According to rev-vdW-DF2, the CNH adsorbate on Ru(10-15) has a shortest C-Ru distance (adsorbate C, surface Ru) of 2.04 Å, a shortest N-Ru distance (adsorbate N, surface Ru) of 2.16 Å, a C-N bond length of the adsorbed species of 1.39 Å and a N-H bond length of the adsorbed species of 1.03 Å.